r²SCAN+D3(BJ) gives zinc-blende copper monobromide a theoretical VBM–CBM gap of 0.9 eV. Experimentally, it has a band gap of 2.94 eV (298 K).